DFT results

## antipolar orthorhombic (Pbca) ZrO2 with Y on 12.5% of the cation sites and compensating vacancies on 3.12% of the O sites, with the dopants filling adjacent cation planes in turn, normal to the polar phase's a axis, supercell of Zr₂₈Y₄O₆₂, σij = 0 for all components
HSE06 on r2SCAN+rVV10 geometries results
remark: not checked against measurements; the polar phase is strongly distorted
E_HOMO − E_HOMO(polar Pca2_1 phase), anion-aligned: -0.06 eV
conduction-band offset relative to the polar Pca21 phase (anion-aligned): -0.16 eV

## P42/nmc tetragonal Hf₀.₅Zr₀.₅O₂, Ni on 6.25% of cation sites, compensating O vacancies on 3.12% of O sites, fully relaxed, single Hf₁₅Zr₁₅Ni₂O₆₂ SQS
HSE06 on r2SCAN+rVV10 geometries results
remark: not checked against measurements
E_HOMO − E_HOMO(polar Pca2_1 phase), anion-aligned: 0.01 eV
conduction-band offset relative to the polar Pca21 phase (anion-aligned): 0.43 eV

## tetragonal P42/nmc phase of Hf₀.₅Zr₀.₅O₂ with Sn on 6.25% of the cation sublattice and charge-uncompensated vacancies on 3.12% of the O sublattice, fully relaxed, single Hf₁₅Zr₁₅Sn₂O₆₂ SQS
HSE06 on r2SCAN+rVV10 geometries results
remark: not checked against measurements
E_HOMO − E_HOMO(polar Pca2_1 phase), anion-aligned: 0.20 eV
conduction-band offset relative to the polar Pca21 phase (anion-aligned): 0.63 eV

## P42/nmc tetragonal ZrO₂ containing 9.38% germanium on the metal sites, fully relaxed, single Zr₂₉Ge₃O₆₄ SQS
HSE06 on r2SCAN+rVV10 geometries results
remark: not checked against measurements; the polar phase is strongly distorted
E_HOMO − E_HOMO(polar Pca2_1 phase), anion-aligned: -0.03 eV
conduction-band offset relative to the polar Pca21 phase (anion-aligned): 0.17 eV

## monoclinic (P21/c) HfO2 with Al on 6.25% of the cation sites and compensating vacancies on 1.56% of the O sites, stress-free, one quasi-random Hf30Al2O63 cell
HSE06 on r2SCAN+rVV10 geometries results
remark: not checked against measurements
E_HOMO − E_HOMO(polar Pca2_1 phase), anion-aligned: 0.07 eV
conduction-band offset relative to the polar Pca21 phase (anion-aligned): 0.33 eV

## antipolar orthorhombic ZrO₂ (space group Pbca) in which gallium and scandium substitute for 3.12% and 3.12% of the cations, respectively, and 1.56% of the oxygen sites are left empty to compensate, fully relaxed, single Zr₃₀GaScO₆₃ SQS
HSE06 on r2SCAN+rVV10 geometries results
remark: not checked against measurements
E_HOMO − E_HOMO(polar Pca2_1 phase), anion-aligned: -0.12 eV
conduction-band offset relative to the polar Pca21 phase (anion-aligned): 0.05 eV

## orthorhombic antipolar Hf₀.₅Zr₀.₅O₂ (space group No. 61, Pbca) containing beryllium on 3.12% of its cation sites and charge-balancing oxygen vacancies on 1.56% of its O sites, fully relaxed, single Zr₁₆Hf₁₅BeO₆₃ SQS
HSE06 on r2SCAN+rVV10 geometries results
remark: not checked against measurements
E_HOMO − E_HOMO(polar Pca2_1 phase), anion-aligned: -0.07 eV
conduction-band offset relative to the polar Pca21 phase (anion-aligned): 0.03 eV

## cation–anion co-doped tetragonal ZrO₂ (P42/nmc) with La on 3.12% of cation sites and F on 1.56% of anion sites, fully relaxed, single Zr₃₁LaO₆₃F SQS
HSE06 on r2SCAN+rVV10 geometries results
remark: not checked against measurements
E_HOMO − E_HOMO(polar Pca2_1 phase), anion-aligned: -0.12 eV
conduction-band offset relative to the polar Pca21 phase (anion-aligned): 0.00 eV

## HfO₂ in the antipolar Pbca structure, dual-substituted on the cation sublattice with 6.25% Y and 6.25% Ta, fully relaxed, single Hf₂₈Y₂Ta₂O₆₄ SQS
HSE06 on r2SCAN+rVV10 geometries results
remark: not checked against measurements
E_HOMO − E_HOMO(polar Pca2_1 phase), anion-aligned: -0.12 eV
conduction-band offset relative to the polar Pca21 phase (anion-aligned): -0.10 eV

## Hf₀.₅Zr₀.₅O₂ in the antipolar Pbca structure, dual-substituted on the cation sublattice with 12.5% Lu and 12.5% Ta, fully relaxed, single Hf₁₂Zr₁₂Lu₄Ta₄O₆₄ SQS
HSE06 on r2SCAN+rVV10 geometries results
remark: not checked against measurements
E_HOMO − E_HOMO(polar Pca2_1 phase), anion-aligned: -0.06 eV
conduction-band offset relative to the polar Pca21 phase (anion-aligned): -0.14 eV

## P21/c-phase HfO₂ with 6.25% of cation sites La, 6.25% of cation sites Al and 3.12% of O sites vacant to compensate charge, fully relaxed, single Hf₂₈La₂Al₂O₆₂ SQS
HSE06 on r2SCAN+rVV10 geometries results
remark: not checked against measurements; the polar phase is strongly distorted
E_HOMO − E_HOMO(polar Pca2_1 phase), anion-aligned: -0.14 eV
conduction-band offset relative to the polar Pca21 phase (anion-aligned): 0.28 eV

## antipolar orthorhombic ZrO₂ (space group Pbca) in which aluminum and gallium substitute for 3.12% and 3.12% of the cations, respectively, and 1.56% of the oxygen sites are left empty to compensate, fully relaxed, single Zr₃₀AlGaO₆₃ SQS
HSE06 on r2SCAN+rVV10 geometries results
remark: not checked against measurements
E_HOMO − E_HOMO(polar Pca2_1 phase), anion-aligned: 0.00 eV
conduction-band offset relative to the polar Pca21 phase (anion-aligned): 0.09 eV

## antipolar orthorhombic HfO₂ (space group Pbca) in which gadolinium and silicon substitute for 6.25% and 3.12% of the cations, respectively, and 1.56% of the oxygen sites are left empty to compensate, fully relaxed, single Hf₂₉Gd₂SiO₆₃ SQS
HSE06 on r2SCAN+rVV10 geometries results
remark: not checked against measurements; 4f levels left out
E_HOMO − E_HOMO(polar Pca2_1 phase), anion-aligned: -0.12 eV
conduction-band offset relative to the polar Pca21 phase (anion-aligned): 0.15 eV

## tin-doped Hf₀.₅Zr₀.₅O₂, orthorhombic, space group Pbcn (No. 60), 12.5% cation-site doping, fully relaxed, single Hf₁₄Zr₁₄Sn₄O₆₄ SQS
HSE06 on r2SCAN+rVV10 geometries results
remark: not checked against measurements
E_HOMO − E_HOMO(polar Pca2_1 phase), anion-aligned: -0.37 eV
conduction-band offset relative to the polar Pca21 phase (anion-aligned): 0.02 eV

## cation–anion co-doped tetragonal Hf₀.₅Zr₀.₅O₂ (P42/nmc) with Al on 3.12% of cation sites and F on 1.56% of anion sites, fully relaxed, single Zr₁₆Hf₁₅AlO₆₃F SQS
HSE06 on r2SCAN+rVV10 geometries results
remark: not checked against measurements
E_HOMO − E_HOMO(polar Pca2_1 phase), anion-aligned: -0.13 eV
conduction-band offset relative to the polar Pca21 phase (anion-aligned): 0.06 eV

## tetragonal (P42/nmc) ZrO2 with La on 3.12% of the cation sites and Nb on 3.12% of the cation sites, stress-free, one quasi-random Zr30LaNbO64 cell
HSE06 on r2SCAN+rVV10 geometries results
remark: not checked against measurements
E_HOMO − E_HOMO(polar Pca2_1 phase), anion-aligned: -0.15 eV
conduction-band offset relative to the polar Pca21 phase (anion-aligned): 0.15 eV

## tetragonal (P42/nmc) ZrO2 with Y on 3.12% of the cation sites and Nb on 3.12% of the cation sites, stress-free, one quasi-random Zr30YNbO64 cell
HSE06 on r2SCAN+rVV10 geometries results
remark: not checked against measurements
E_HOMO − E_HOMO(polar Pca2_1 phase), anion-aligned: -0.19 eV
conduction-band offset relative to the polar Pca21 phase (anion-aligned): 0.13 eV

## antipolar orthorhombic (Pbca) ZrO2 with Ta on 3.12% of the cation sites and N on 1.56% of the anion sites, stress-free, one quasi-random Zr31TaO63N cell
HSE06 on r2SCAN+rVV10 geometries results
remark: not checked against measurements
E_HOMO − E_HOMO(polar Pca2_1 phase), anion-aligned: -0.20 eV
conduction-band offset relative to the polar Pca21 phase (anion-aligned): -0.13 eV

## monoclinic (P21/c) HfO2 with Al on 6.25% of the cation sites, Sc on 6.25% of the cation sites and compensating vacancies on 3.12% of the O sites, stress-free, one quasi-random Hf28Al2Sc2O62 cell
HSE06 on r2SCAN+rVV10 geometries results
remark: not checked against measurements
E_HOMO − E_HOMO(polar Pca2_1 phase), anion-aligned: 0.00 eV
conduction-band offset relative to the polar Pca21 phase (anion-aligned): -0.44 eV

## antipolar orthorhombic Hf₀.₅Zr₀.₅O₂ (space group Pbca) in which yttrium and gadolinium substitute for 6.25% and 6.25% of the cations, respectively, and 3.12% of the oxygen sites are left empty to compensate, fully relaxed, single Hf₁₄Zr₁₄Y₂Gd₂O₆₂ SQS
HSE06 on r2SCAN+rVV10 geometries results
remark: not checked against measurements; 4f levels left out
E_HOMO − E_HOMO(polar Pca2_1 phase), anion-aligned: -0.06 eV
conduction-band offset relative to the polar Pca21 phase (anion-aligned): -0.02 eV

## lead-doped Hf₀.₅Zr₀.₅O₂, monoclinic P21/c polymorph, 6.25% cation-site substitution, 3.12% of O sites vacant as compensation, fully relaxed, single Hf₁₅Zr₁₅Pb₂O₆₂ SQS
HSE06 on r2SCAN+rVV10 geometries results
remark: not checked against measurements
E_HOMO − E_HOMO(polar Pca2_1 phase), anion-aligned: 0.03 eV
conduction-band offset relative to the polar Pca21 phase (anion-aligned): 0.07 eV

## ZrO₂ in the antipolar Pbca structure, dual-substituted on the cation sublattice with 12.5% La and 12.5% Ta, fully relaxed, single Zr₂₄La₄Ta₄O₆₄ SQS
HSE06 on r2SCAN+rVV10 geometries results
remark: not checked against measurements; the polar phase is strongly distorted
E_HOMO − E_HOMO(polar Pca2_1 phase), anion-aligned: 0.15 eV
conduction-band offset relative to the polar Pca21 phase (anion-aligned): -0.30 eV

## P42/nmc tetragonal HfO₂, Sm on 18.8% of cation sites, compensating O vacancies on 4.69% of O sites, fully relaxed, single Hf₂₆Sm₆O₆₁ SQS
HSE06 on r2SCAN+rVV10 geometries results
remark: not checked against measurements; the polar phase is strongly distorted; the tetragonal cell is distorted, and is tetragonal only on average; nearer to cubic than to tetragonal; 4f levels left out
E_HOMO − E_HOMO(polar Pca2_1 phase), anion-aligned: 0.15 eV
conduction-band offset relative to the polar Pca21 phase (anion-aligned): 0.41 eV

## ytterbium-doped ZrO₂, monoclinic P21/c polymorph, 12.5% cation-site substitution, 3.12% of O sites vacant as compensation, fully relaxed, single Zr₂₈Yb₄O₆₂ SQS
HSE06 on r2SCAN+rVV10 geometries results
remark: not checked against measurements; 4f levels left out
E_HOMO − E_HOMO(polar Pca2_1 phase), anion-aligned: -0.03 eV
conduction-band offset relative to the polar Pca21 phase (anion-aligned): -0.27 eV

## tetragonal (P42/nmc) HfO₂ co-doped with Gd on 6.25% and Sc on 6.25% of the cation sites, with compensating vacancies on 3.12% of the O sites, fully relaxed, single Hf₂₈Gd₂Sc₂O₆₂ SQS
HSE06 on r2SCAN+rVV10 geometries results
remark: not checked against measurements; the tetragonal cell is distorted, and is tetragonal only on average; 4f levels left out
E_HOMO − E_HOMO(polar Pca2_1 phase), anion-aligned: -0.12 eV
conduction-band offset relative to the polar Pca21 phase (anion-aligned): 0.65 eV

## tetragonal (P42/nmc) ZrO2 with Gd on 6.25% of the cation sites, Ge on 3.12% of the cation sites and compensating vacancies on 1.56% of the O sites, stress-free, one quasi-random Zr29Gd2GeO63 cell
HSE06 on r2SCAN+rVV10 geometries results
remark: not checked against measurements; 4f levels left out
E_HOMO − E_HOMO(polar Pca2_1 phase), anion-aligned: -0.17 eV
conduction-band offset relative to the polar Pca21 phase (anion-aligned): 0.31 eV

## P21/c-phase ZrO₂ with 6.25% of cation sites Al, 6.25% of cation sites Sc and 3.12% of O sites vacant to compensate charge, fully relaxed, single Zr₂₈Al₂Sc₂O₆₂ SQS
HSE06 on r2SCAN+rVV10 geometries results
remark: not checked against measurements; a more distorted form of the stress-free polar phase is lower
E_HOMO − E_HOMO(polar Pca2_1 phase), anion-aligned: 0.07 eV
conduction-band offset relative to the polar Pca21 phase (anion-aligned): -0.07 eV

## P42/nmc tetragonal Hf₀.₅Zr₀.₅O₂, Gd on 6.25% of cation sites, compensating O vacancies on 1.56% of O sites, fully relaxed, single Hf₁₅Zr₁₅Gd₂O₆₃ SQS
HSE06 on r2SCAN+rVV10 geometries results
remark: not checked against measurements; 4f levels left out
E_HOMO − E_HOMO(polar Pca2_1 phase), anion-aligned: -0.06 eV
conduction-band offset relative to the polar Pca21 phase (anion-aligned): 0.82 eV

## antipolar orthorhombic (Pbca) Hf0.5Zr0.5O2 with Sm on 18.8% of the cation sites and compensating vacancies on 4.69% of the O sites, stress-free, one quasi-random Hf13Zr13Sm6O61 cell
HSE06 on r2SCAN+rVV10 geometries results
remark: not checked against measurements; the polar phase is strongly distorted; a more distorted form of the stress-free polar phase is lower; the antipolar phase is strongly distorted; 4f levels left out
E_HOMO − E_HOMO(polar Pca2_1 phase), anion-aligned: -0.05 eV
conduction-band offset relative to the polar Pca21 phase (anion-aligned): -0.02 eV

## t-ZrO₂ (space group P42/nmc) with uncompensated vacancies on 1.56% of the O sublattice, supercell of Zr₃₂O₆₃, σij = 0 for all components
HSE06 on r2SCAN+rVV10 geometries results
remark: not checked against measurements
E_HOMO − E_HOMO(polar Pca2_1 phase), anion-aligned: 0.21 eV
conduction-band offset relative to the polar Pca21 phase (anion-aligned): 0.13 eV

## antipolar orthorhombic (Pbca) Hf0.5Zr0.5O2 with La on 6.25% of the cation sites, Si on 3.12% of the cation sites and compensating vacancies on 1.56% of the O sites, stress-free, one quasi-random Zr15Hf14La2SiO63 cell
HSE06 on r2SCAN+rVV10 geometries results
remark: not checked against measurements
E_HOMO − E_HOMO(polar Pca2_1 phase), anion-aligned: -0.09 eV
conduction-band offset relative to the polar Pca21 phase (anion-aligned): -0.22 eV

## antipolar orthorhombic (Pbca) HfO2 with La on 12.5% of the cation sites, Ce on 6.25% of the cation sites and compensating vacancies on 3.12% of the O sites, stress-free, one quasi-random Hf26La4Ce2O62 cell
HSE06 on r2SCAN+rVV10 geometries results
remark: not checked against measurements; the polar phase is strongly distorted
E_HOMO − E_HOMO(polar Pca2_1 phase), anion-aligned: -0.13 eV
conduction-band offset relative to the polar Pca21 phase (anion-aligned): 0.33 eV